Within DFT (r2SCAN), a (100)-oriented film of MgCdZn$_{4}$O$_{6}$ (approximately 13 Å in thickness, {001}-oriented in the parent tetragonal frame, nickel in place of the outermost zinc) is found to have an ionization potential of 5.2 eV. the (110) Co$_{3}$Zn surface (P4/mmm) (3.6 Å thick film) was studied in SOGGA, where its net magnetic moment equals 1.2 μB per atom. Within DFT-PBEsol, $\mathrm{Pd_{i}}^{0}$ in KGdPdO$_{3}$ (C2/m) (supercell of 36 atoms) is found to have a net spin moment of the cell of 42 μB and a largest spin moment on one atom of 6.843 μB. A two-dimensional structure of Hf$_{2}$TaSe$_{6}$ (C2/m) (number of layers: 1) was studied in r²SCAN+D3(BJ), where its density of states within about 0.2 eV of the Fermi level equals 0.314 states/eV per atom.